Computed values

a polar Pca2_1 Hf₀.₅Zr₀.₅O₂(111) slab between the (0001) faces of two ruthenium electrodes shorted together (6 cation planes thick, ordered alloy, hcp Ru strained to fit the film, abrupt single-domain model, polarization counted from cubic fluorite, with 1/2 H added for each outermost cation at its top interface, polarized toward the top interface) was studied in LDA on r²SCAN+rVV10 geometries (remark: not checked against measurements), where its shift in the top-electrode electron injection barrier, referenced to the stoichiometric interface equals -0.09 eV.
Within TASK on r²SCAN+rVV10 geometries, the Pt(111)/wz-Al₀.₆₇Sc₀.₃₃N(0001)/Pt(111) heterostructure under short-circuit conditions (8 cation planes thick, ordered alloy with zigzag chains of the rarer cation, fcc Pt strained to fit the film, abrupt single-domain model, with 2/3 N added for each outermost cation at its top interface, polarized away from the top interface) (remark: not checked against measurements; an electrode reconstructed) is found to have a shift in the top-electrode electron injection barrier, referenced to the stoichiometric interface of 0.48 eV.